With LAK, we obtain for PtSn4 (space group Ccce, #68) (remark: doubtful: it includes the strain energy of another functional's geometry) a formation energy of -0.06 eV per atom.
Calculations on LiAu2 (space group P-3m1, #164) with PET-OMAD-S (machine-learned potential) yield a formation energy of -0.30 eV per atom.
With rev-vdW-DF2, we obtain for ZrSi4C3Ge2 (space group R3m) a formation energy of 0.04 eV per atom.
Calculations on PbSi3Ge4 (space group P3m1, #156) with DFT-PBEsol yield a formation energy of 0.16 eV per atom.
With DFT (LDA), we obtain for zinc-blende tin carbide (space group F-43m, #216) a formation energy of 0.82 eV per atom.
With DFT-PBEsol, we obtain for Li2PbWO6 (space group P4/m, #83) a formation energy of -1.66 eV per atom.
With DFT-PBE, we obtain for MoSiC2 (space group P3m1, #156) (P3m1 ordered phase, 12% dissimilar pairs) a formation energy of 0.14 eV per atom.
With revPBE, we obtain for TaWAl2N4 (space group P3m1) (remark: doubtful: it includes the strain energy of another functional's geometry) a formation energy of -0.54 eV per atom.
With r2SCAN+D4, we obtain for Bi2Sb2Se3Te3 (space group Cm, #8) (remark: doubtful: it includes the strain energy of another functional's geometry) a formation energy of -0.24 eV per atom.
Calculations on TbErFe2O6 (space group P1, #1) with PBE+U yield a formation energy of -2.89 eV per atom.
Calculations on Cs2InPBr6 (space group P4/mmm) with DFT-r2SCAN yield a formation energy of -1.23 eV per atom.
With PW91, we obtain for InGaNSb (space group Pmm2, #25) (remark: doubtful: it includes the strain energy of another functional's geometry) a formation energy of 0.15 eV per atom.